When Ga3Co2Sr in Cmcm, no. 63 is calculated with r2SCAN, the total magnetic moment per atom is 0.00 μB per atom.

We ran r2SCAN on Ga4Ni3Sr3 in R3m, no. 160 and found that its crystal density is 5.60 g cm⁻³, its energy above the convex hull of competing phases is -23 meV atom⁻¹, its E_coh is 3.53 eV/atom and its density of states at the Fermi level is 0.25 per eV per atom.